DFT (PBEsol) run on β-Si3N4(0001) surface terminated with 6.0 NH2 and 6.0 NH per nm², band of the antisymmetric Si-N stretch of NH bonded to two Si (one mode per cell) at the reacting site after the step N-H* + SiMe3Cl → N-SiMe3* + HCl, 1.5 nm² cell (remark: the product may have lower forms) finished: average length of the bonds undergoing the stretching vibration = 1.728 Å
rev-vdW-DF2 run on (101)-oriented alpha-cristobalite SiO2 with 4.9 Q3 Si-OH surface sites per nm², band of the Si-O stretch of O bonded to Hf and Si (mixed with the Hf-O stretch of O bonded to Hf and Si; one mode per cell) at the reacting site before the step O-HfCl3* + NH3 → O-HfCl2(NH2)* + HCl (earlier: HfCl4 binds at O-H and loses Cl as HCl), 1.6 nm² cell finished: average length of the bonds undergoing the stretching vibration = 1.631 Å
r2SCAN+rVV10 run on bare Si(001)-2×1, band of the Si-H stretch of SiH bonded to three Si (one mode per cell) at the reacting site after the step SiH3CH3(g) → SiH2CH3* + H* (at neighbouring atoms of two dimers in one row (bare Si and bare Ge)), 2.4 nm² cell (remark: the product may have lower forms) finished: average length of the bonds undergoing the stretching vibration = 1.494 Å, k∥ (Cartesian, interatomic, along the bond) = 15.9 eV/Å²
r2SCAN+rVV10 run on GaAs(100)-(2×2), ending in As dimers with one H each, band of the As-H stretch of AsH bonded to As and two Ga (4 modes per cell), 1.3 nm² cell finished: average length of the bonds undergoing the stretching vibration = 1.514 Å, k∥ (Cartesian, interatomic, along the bond) = 17.0 eV/Å²
rev-vdW-DF2 run on H–Ge(100)(2×1) with one Ge–H bond per dimer atom, band of the C-H stretch of CH2 bonded to C and N (mixed with the symmetric C-H stretch of CH3 bonded to N; antisymmetric C-H stretch of CH2 bonded to C and N; the lower in wavenumber of 2 such; one mode per cell) at the reacting site after the step Ge-H* + Hf(NEtMe)4 → Ge-Hf(NEtMe)3* + HNEtMe, 1.3 nm² cell (remark: the product may have lower forms) finished: average length of the bonds undergoing the stretching vibration = 1.111 Å
rev-vdW-DF2 run on hydroxylated α-Al2O3(0001) surface with 15.3 bridging OH groups per nm², band of the O-H stretch of OH bonded to two Al (the higher in wavenumber of 2 such; 3 modes per cell) at the reacting site after the step O-H* + O-HfCl3* → (O)2HfCl2* + HCl (earlier: HfCl4 binds at O-H and loses Cl as HCl), 1.4 nm² cell (remark: the product may have lower forms) finished: average length of the bonds undergoing the stretching vibration = 0.970 Å
DFT (PBEsol) run on H2S/zb-ZnS(110) (one molecule per top-layer Zn, 1/3 dissociated into SH and H), band of the S-H stretch of SH bonded to three Zn (2 modes per cell), 1.2 nm² cell finished: average length of the bonds undergoing the stretching vibration = 1.369 Å
rev-vdW-DF2 run on hydroxylated (0001)-oriented wurtzite ZnO surface with 5.6 × 10¹⁴ bridging OH/cm², band of the O-H stretch of OH bonded to Mo and Zn (one mode per cell) at the reacting site after the step O-H* + MoO2Cl2 → O-MoO2Cl* + HCl, 1.1 nm² cell (remark: the slab has an unscreened polarization field; the product may have lower forms) finished: average length of the bonds undergoing the stretching vibration = 0.977 Å
DFT (PBEsol) run on H-passivated Si0.5Ge0.5(100)-2×1 surface with one H atom per dimer atom, band of the Si-H stretch of SiH bonded to three Ge (one mode per cell) at the reacting site before the step Si-H* + HfCl4 → Si-HfCl3* + HCl, 1.2 nm² cell (remark: one random arrangement of the alloy) finished: average length of the bonds undergoing the stretching vibration = 1.506 Å
rev-vdW-DF2 run on otherwise H-covered 4H-SiC(11-20), band of the Si-H stretch of SiH3 bonded to C (mixed with the Si-H stretch of SiH bonded to three C; the lower in wavenumber of 2 such; 2 modes per cell) at the reacting site after the step SiH4(g) → SiH3* + H* (at two bonded surface atoms (bare Si and bare C)), 1.1 nm² cell (remark: the product may have lower forms) finished: average length of the bonds undergoing the stretching vibration = 1.500 Å
r2SCAN+rVV10 run on fluorinated monoclinic HfO2(-111), with 18.3 F per nm², band of the Hf-F stretch of F bonded to two Hf (mixed with the antisymmetric Hf-F stretch of F bonded to three Hf; skeletal bend at Hf bonded to five F and three O; 6 modes per cell), 1.3 nm² cell finished: average length of the bonds undergoing the stretching vibration = 2.008 Å, k∥ (Cartesian, interatomic, along the bond) = 12.9 eV/Å²
r2SCAN+rVV10 run on NH2/H-terminated AlN(10-10) (one NH2 on each surface Al, one H on each surface N), band of the Al-N stretch of NH2 bonded to Al (mixed with the motion of the slab's own bonds; one mode per cell) at the reacting site after the step N-H* + HfCl4 → N-HfCl3* + HCl, 0.9 nm² cell (remark: the product may have lower forms) finished: average length of the bonds undergoing the stretching vibration = 1.820 Å
DFT (PBEsol) run on bixbyite In2O3(111) hydroxylated to 3.4 bridging OH groups per nm², band of the O-H stretch of OH bonded to two In (one mode per cell) at the reacting site before the step O-H* + HfCl4 → O-HfCl3* + HCl, 1.8 nm² cell finished: average length of the bonds undergoing the stretching vibration = 0.973 Å
rev-vdW-DF2 run on clean Ru(0001), band of the Hf-Cl stretch of Cl bonded to Hf (one mode per cell) at the reacting site after the step HfCl4 → HfCl3* + Cl*, 1.0 nm² cell (remark: the product may have lower forms) finished: average length of the bonds undergoing the stretching vibration = 2.336 Å